Calculated properties

Compound & System & Theory & Remark & Infrared intensity per cell for polarization perpendicular to the surface [km/mol] \\
\hline
OH-terminated α-cristobalite SiO$_{2}$(101) with 4.9 single Si-OH groups per nm² & band of the wag of NH2 bonded to Mo (mixed with the Mo-N stretch of NH2 bonded to Mo; one mode per cell) at the reacting site after the step O-MoCl4* + NH3 → O-MoCl3(NH2)* + HCl (earlier: MoCl5 binds at O-H and loses Cl as HCl), computational cell 1.6 nm² in area & rev-vdW-DF2 & not checked against measurements; the product may have lower forms; less sure, as it couples to atoms that were held & 41 \\
dimerized Si(100) slab (2×1 reconstruction, one terminal H per dimer atom) & band of the bend of SiH bonded to three Si (6 modes per cell) at the reacting site after the step Si-H* + SiCl4 → Si-SiCl3* + HCl, computational cell 1.2 nm² in area & GGA-PBEsol & not checked against measurements; the product may have lower forms & 0.6 \\
hydroxylated monoclinic HfO2(-111), with 2.3 terminal OH and 2.3 bridging OH per nm² & band of the Hf-O stretch of OH bonded to Hf and Zn (mixed with the skeletal bend at Zn bonded to C and two O; one mode per cell) at the reacting site after the step O-H* + ZnEt2 → O-ZnEt* + C2H6, 1.3 nm² cell & rev-vdW-DF2 & not checked against measurements; the product may have lower forms & 19 \\
amorphous Si$_{3}$N$_{4}$ slab bearing 4.3 NH$_{2}$ and 4.3 NH per square nanometer of surface & band of the antisymmetric N-H stretch of hydrogen-bonded NH2 bonded to Si (one mode per cell), computational cell 1.2 nm² in area & r2SCAN+rVV10 & not checked against measurements; one small patch, and a learned potential made the glass & 0.9 \\
bare (0001)-oriented Ru & band of the twist of NH2 bonded to N and Ru (mixed with the rock of NH2 bonded to N and Ru; one mode per cell) at the reacting site after the step N2H4 → NHNH2* + H* (N2H4 dissociates at a bond to H), computational cell 1.0 nm² in area & rev-vdW-DF2 & not checked against measurements; the product may have lower forms & 0.0 \\
hydroxylated α-Al2O3(0001), with 15.3 bridging OH per nm² & band of the symmetric Al-O stretch of O bonded to two Al and Hf (mixed with the Hf-O stretch of O bonded to two Al and Hf; skeletal bend at Al bonded to six O; one mode per cell) at the reacting site after the step O-H* + Hf(OMe)4 → O-Hf(OMe)3* + MeOH, 1.4 nm² cell & r2SCAN+rVV10 & not checked against measurements; the product may have lower forms; less sure, as it couples to atoms that were held & 140 \\
Ge(001)-2x1 with a chemisorbed H layer & band of the rock of GeH2 bonded to two Ge (one mode per cell) at the reacting site before the step H* + H* → H2(g) (with both atoms from the first of two neighbouring top atoms that aren't dimerised (GeH-H and GeH-H); each site atom also has an outer H), computational cell 2.6 nm² in area & rev-vdW-DF2 & not checked against measurements & 0.0 \\